{"formula": "phosphosilicate glass with one P to eight Si (modelled as Si32P4O74)", "case": "reaction P-O + HCl → P-Cl + H-O of one molecule with one P-O bond, at one 1.58 Å bond picked for a low transition state, with the attacked P bonded to 4 O, and the leaving O to 1 P and 1 Si at an angle of 137° to the bond, with the molecule beside it, before it reacts", "xc": "r2SCAN+rVV10", "remark": "the glass is a bond-switching model", "leaving-group distance d(P–O_lg) at the attacked P [angstrom]": 1.56, "interatomic distance from the attacked P center to the Cl of the reacting molecule [angstrom]": 3.28, "distance between the attacking molecule's chlorine and the transferring hydrogen [angstrom]": 1.35, "d(O_leaving–H_transferred) [angstrom]": 3.80}